Calculated properties

polar orthorhombic (Pca21) Hf0.5Zr0.5O2 with Sc on 12.5% of the cation sites and compensating vacancies on 3.12% of the O sites, (001) film at +2% biaxial strain, one quasi-random Hf14Zr14Sc4O62 cell, single domain, axis 1 the long one and 3 along the polarization as counted from fluorite; DFT (LDA) (remark: not checked against measurements); elastic constant C11 299 GPa; elastic constant C22 367 GPa; elastic constant C33 373 GPa; elastic constant C23 119 GPa; elastic constant C13 105 GPa; elastic constant C12 98 GPa
wurtzite ZnO:Sc with 4.17% cation-site substitution and 2.08% of cation sites vacant for charge compensation, no applied stress, one SQS realization with cell contents Zn45Sc2O48, uniformly poled (one domain); DFT (r2SCAN) (remark: not checked against measurements); elastic constant C11 195 GPa; elastic constant C12 119 GPa; elastic constant C13 96 GPa; elastic constant C33 140 GPa; elastic constant C44 37 GPa
polar orthorhombic (Pca21) Hf0.5Zr0.5O2, Hf16Zr16O64 SQS (one configuration), (111) film, in-plane strain -2% biaxial, single domain, long axis labelled 1, polarization axis labelled 3 with its sense taken from the fluorite parent; DFT-PBEsol (remark: not checked against measurements); elastic constant C11 427 GPa; elastic constant C22 403 GPa; elastic constant C33 379 GPa; elastic constant C23 138 GPa; elastic constant C13 138 GPa; elastic constant C12 181 GPa
wurtzite Al0.83Sc0.17N with 2.08% La on the cation sublattice, no applied stress, one SQS realization with cell contents Al39Sc8LaN48, uniformly poled (one domain); DFT (r2SCAN) (remark: not checked against measurements); elastic constant C11 334 GPa; elastic constant C12 140 GPa; elastic constant C13 121 GPa; elastic constant C33 281 GPa; elastic constant C44 101 GPa
N-substituted o-Hf0.5Zr0.5O2 (Pca2₁, polar) with N on 3.12% of anion sites and compensating vacancies on 1.56% of O sites, mechanically free, single Hf16Zr16O61N2 SQS, monodomain, long axis as 1, polarization as 3, sign of P taken from the fluorite reference; DFT (r2SCAN) (remark: not checked against measurements); elastic constant C11 375 GPa; elastic constant C22 397 GPa; elastic constant C33 403 GPa; elastic constant C23 133 GPa; elastic constant C13 112 GPa; elastic constant C12 145 GPa
wurtzite Al0.67Sc0.33N with Ga on 16.7% of the cation sites, (0001) film at +1% biaxial strain, one quasi-random Al24Sc16Ga8N48 cell, single domain; DFT (LDA) (remark: not checked against measurements); elastic constant C11 298 GPa; elastic constant C12 152 GPa; elastic constant C13 135 GPa; elastic constant C33 176 GPa; elastic constant C44 102 GPa
wurtzite AlN with 8.33% La on the cation sublattice, (0001) thin film under -1% biaxial strain, one quasirandom Al44La4N48 supercell, monodomain state; r2SCAN+rVV10 (remark: not checked against measurements); elastic constant C11 351 GPa; elastic constant C12 150 GPa; elastic constant C13 111 GPa; elastic constant C33 358 GPa; elastic constant C44 94 GPa
wurtzite GaN with 16.7% Y on the cation sublattice, (0001) thin film under +1% biaxial strain, one quasirandom Ga40Y8N48 supercell, monodomain state; DFT (r2SCAN) (remark: not checked against measurements); elastic constant C11 275 GPa; elastic constant C12 120 GPa; elastic constant C13 106 GPa; elastic constant C33 267 GPa; elastic constant C44 81 GPa
wurtzite GaN with 33.3% In on the cation sublattice, (0001) thin film under -3% biaxial strain, one quasirandom Ga32In16N48 supercell, monodomain state; DFT-PBEsol (remark: not checked against measurements); elastic constant C11 324 GPa; elastic constant C12 155 GPa; elastic constant C13 107 GPa; elastic constant C33 371 GPa; elastic constant C44 66 GPa
Pca2₁ HfO2 with 6.25% Ca on cation sites, compensated by vacancies on 3.12% of O sites, Hf30Ca2O62 SQS (one configuration), (111) film, in-plane strain 0% biaxial, single domain, long axis labelled 1, polarization axis labelled 3 with its sense taken from the fluorite parent; DFT-PBEsol (remark: not checked against measurements); elastic constant C11 355 GPa; elastic constant C22 363 GPa; elastic constant C33 369 GPa; elastic constant C23 125 GPa; elastic constant C13 116 GPa; elastic constant C12 143 GPa
wurtzite GaN with Ge on 18.8% of the cation sites and compensating vacancies on 6.25% of the cation sites, stress-free, one quasi-random Ga36Ge9N48 cell, single domain; r2SCAN+rVV10 (remark: not checked against measurements); elastic constant C11 327 GPa; elastic constant C12 118 GPa; elastic constant C13 85 GPa; elastic constant C33 357 GPa; elastic constant C44 88 GPa
wurtzite-type AlN with charge-balanced vacancy concentrations of 4.17% on the cation sublattice and 4.17% on the N sublattice, fully relaxed Al46N46 supercell, single-domain; DFT (LDA); elastic constant C11 338 GPa; elastic constant C12 133 GPa; elastic constant C13 100 GPa; elastic constant C33 292 GPa; elastic constant C44 99 GPa
wurtzite GaN with 8.33% B on the cation sublattice, (0001) thin film under +2% biaxial strain, one quasirandom Ga44B4N48 supercell, monodomain state; DFT (r2SCAN) (remark: not checked against measurements); elastic constant C11 340 GPa; elastic constant C12 104 GPa; elastic constant C13 92 GPa; elastic constant C33 377 GPa; elastic constant C44 106 GPa
wurtzite-phase AlN in which 12.5% of the cations are replaced by magnesium and 12.5% by zirconium, with the substituents filling entire cation columns along the polar axis, fully relaxed Al36Mg6Zr6N48 supercell, single-domain; DFT-PBEsol (remark: not checked against measurements); elastic constant C11 312 GPa; elastic constant C12 141 GPa; elastic constant C13 114 GPa; elastic constant C33 265 GPa; elastic constant C44 98 GPa
AlN (wurtzite), Ca content 12.5% and Ti content 12.5% of cation sites, no applied stress, one SQS realization with cell contents Al36Ca6Ti6N48, uniformly poled (one domain); hybrid DFT (HSE06) (remark: not checked against measurements); elastic constant C11 312 GPa; elastic constant C12 140 GPa; elastic constant C13 115 GPa; elastic constant C33 266 GPa; elastic constant C44 96 GPa
wurtzite ZnO with 16.7% Mg on the cation sublattice, (0001) thin film under -3% biaxial strain, one quasirandom Zn40Mg8O48 supercell, monodomain state; DFT (LDA) (remark: not checked against measurements); elastic constant C11 223 GPa; elastic constant C12 145 GPa; elastic constant C13 133 GPa; elastic constant C33 293 GPa; elastic constant C44 32 GPa
polar orthorhombic (Pca21) ZrO2 with La on 6.25% of the cation sites, Si on 3.12% of the cation sites and compensating vacancies on 1.56% of the O sites, stress-free, one quasi-random Zr29La2SiO63 cell, single domain, axis 1 the long one and 3 along the polarization as counted from fluorite; hybrid DFT (HSE06) (remark: not checked against measurements; the polar phase is strongly distorted); elastic constant C11 269 GPa; elastic constant C22 360 GPa; elastic constant C33 365 GPa; elastic constant C23 124 GPa; elastic constant C13 89 GPa; elastic constant C12 103 GPa
Pca2₁ HfO2 with 6.25% Y on cation sites, compensated by vacancies on 1.56% of O sites, Hf30Y2O63 SQS (one configuration), (111) film, in-plane strain -2% biaxial, single domain, long axis labelled 1, polarization axis labelled 3 with its sense taken from the fluorite parent; DFT-PBEsol (remark: not checked against measurements); elastic constant C11 411 GPa; elastic constant C22 395 GPa; elastic constant C33 388 GPa; elastic constant C23 140 GPa; elastic constant C13 141 GPa; elastic constant C12 176 GPa
wurtzite Al0.75Sc0.25N:Zr with 6.25% cation-site substitution and 2.08% of cation sites vacant for charge compensation, (0001) thin film under -3% biaxial strain, one quasirandom Al32Sc12Zr3N48 supercell, monodomain state; DFT (r2SCAN) (remark: not checked against measurements); elastic constant C11 327 GPa; elastic constant C12 175 GPa; elastic constant C13 131 GPa; elastic constant C33 271 GPa; elastic constant C44 84 GPa
wurtzite AlN with 4.17% Y on the cation sublattice, no applied stress, one SQS realization with cell contents Al46Y2N48, uniformly poled (one domain); DFT (r2SCAN) (remark: not checked against measurements); elastic constant C11 380 GPa; elastic constant C12 137 GPa; elastic constant C13 110 GPa; elastic constant C33 355 GPa; elastic constant C44 114 GPa
Pca2₁ Hf0.5Zr0.5O2 with 9.38% Co on cation sites, compensated by vacancies on 4.69% of O sites, mechanically free, single Zr15Hf14Co3O61 SQS, monodomain, long axis as 1, polarization as 3, sign of P taken from the fluorite reference; DFT (r2SCAN) (remark: not checked against measurements); elastic constant C11 314 GPa; elastic constant C22 365 GPa; elastic constant C33 365 GPa; elastic constant C23 125 GPa; elastic constant C13 106 GPa; elastic constant C12 131 GPa
wurtzite AlN with Be on 16.7% of the cation sites and Ge on 16.7% of the cation sites, stress-free, one quasi-random Al32Be8Ge8N48 cell, single domain; r2SCAN+rVV10 (remark: not checked against measurements); elastic constant C11 395 GPa; elastic constant C12 128 GPa; elastic constant C13 99 GPa; elastic constant C33 389 GPa; elastic constant C44 118 GPa
wurtzite GaN with Sc on 50% of the cation sites, (0001) film at +1% biaxial strain, one quasi-random Ga24Sc24N48 cell, single domain; DFT-PBEsol (remark: not checked against measurements); elastic constant C11 251 GPa; elastic constant C12 145 GPa; elastic constant C13 124 GPa; elastic constant C33 122 GPa; elastic constant C44 85 GPa
wurtzite GaN with 25% Sc on the cation sublattice, (0001) thin film under -2% biaxial strain, one quasirandom Ga36Sc12N48 supercell, monodomain state; DFT (r2SCAN) (remark: not checked against measurements); elastic constant C11 321 GPa; elastic constant C12 157 GPa; elastic constant C13 125 GPa; elastic constant C33 315 GPa; elastic constant C44 73 GPa